When P substitutional at the In site of freestanding single-layer InSe is calculated with HSE06, the most stable charge with Fermi level in mid gap is 0.00 e, the highest stable charge is 2 e and the lowest stable charge is 0.00 e.
We ran HSE06 on Ir_Pt in free-standing monolayer 1T-PtSe2 and found that its most stable charge with Fermi level in mid gap is -1 e, its highest stable charge is 0.00 e and its lowest stable charge is -1 e.
We ran dielectric-dependent range-separated hybrid r2SCAN on S-for-Se substitution in suspended single-layer SnSe with puckered (phosphorene-like) structure and found that its most stable charge with Fermi level in mid gap is 0.00 e and its only stable charge is 0.00 e.
We ran HSE06 on intralayer Pd interstitial in free-standing monolayer 2H-WSe2 and found that its most stable charge with Fermi level in mid gap is 0.00 e, its highest stable charge is 1 e and its lowest stable charge is -2 e.